rhombohedral bismuth triiodide by r2SCAN + spin-orbit coupling → spin-splitting energy ΔE (VB) 0.00 meV, coefficient α of the SOC-induced valence-band spin splitting 0.00 eV Å, CB spin splitting 0.00 meV, conduction-band spin-splitting constant α 0.00 eV Å
CuLaSrTe₂S in No. 63 by r2SCAN + spin-orbit coupling → spin-splitting energy ΔE (VB) 0.00 meV, coefficient α of the SOC-induced valence-band spin splitting 0.00 eV Å, CB spin splitting 0.00 meV, conduction-band spin-splitting constant α 0.00 eV Å
AgBa₂LiH₆ in No. 225 by r2SCAN + spin-orbit coupling → spin-splitting energy ΔE (VB) 0.00 meV, coefficient α of the SOC-induced valence-band spin splitting 0.00 eV Å, CB spin splitting 0.00 meV, conduction-band spin-splitting constant α 0.00 eV Å
C6H18Cl4P2Si in P21/c by r2SCAN + spin-orbit coupling → spin-splitting energy ΔE (VB) 0.00 meV, coefficient α of the SOC-induced valence-band spin splitting 0.00 eV Å, CB spin splitting 0.00 meV, conduction-band spin-splitting constant α 0.00 eV Å
rhombohedral KNbO3 in R3m by r2SCAN + spin-orbit coupling → spin-splitting energy ΔE (VB) 0.00 meV, CB spin splitting 0.00 meV, conduction-band spin-splitting constant α 0.08 eV Å
RbZnP3O9 in R32 by r2SCAN + spin-orbit coupling → spin-splitting energy ΔE (VB) 0.00 meV, CB spin splitting 0.00 meV
UBaNaN₃ in No. 15 by r2SCAN + spin-orbit coupling → spin-splitting energy ΔE (VB) 0.00 meV, coefficient α of the SOC-induced valence-band spin splitting 0.00 eV Å, CB spin splitting 0.00 meV, conduction-band spin-splitting constant α 0.00 eV Å
Nb₂Ag₂BaO₇ in No. 44 by r2SCAN + spin-orbit coupling → spin-splitting energy ΔE (VB) 0.00 meV, CB spin splitting 0.00 meV
AgNaK₂Cl₄ in No. 74 by r2SCAN + spin-orbit coupling → spin-splitting energy ΔE (VB) 0.00 meV, coefficient α of the SOC-induced valence-band spin splitting 0.00 eV Å, CB spin splitting 0.00 meV, conduction-band spin-splitting constant α 0.00 eV Å
PbBaF₄ in No. 123 by r2SCAN + spin-orbit coupling → spin-splitting energy ΔE (VB) 0.00 meV, coefficient α of the SOC-induced valence-band spin splitting 0.00 eV Å, CB spin splitting 0.00 meV, conduction-band spin-splitting constant α 0.00 eV Å
C₆H₁₀O₂S in No. 62 by r2SCAN + spin-orbit coupling → spin-splitting energy ΔE (VB) 0.00 meV, coefficient α of the SOC-induced valence-band spin splitting 0.00 eV Å, CB spin splitting 0.00 meV, conduction-band spin-splitting constant α 0.00 eV Å
H₂TeCl₆ in No. 15 by r2SCAN + spin-orbit coupling → spin-splitting energy ΔE (VB) 0.00 meV, coefficient α of the SOC-induced valence-band spin splitting 0.00 eV Å, CB spin splitting 0.00 meV, conduction-band spin-splitting constant α 0.00 eV Å